Computed values

DFT (LDA) predicts that Rb2PtTe2 (Immm) (remark: doubtful: it includes the strain energy of another functional's geometry) has an E_form of -0.8 eV per atom.
DFT-r2SCAN gives Pd2SeS3 (P21) an E_form of -0.4 eV per atom.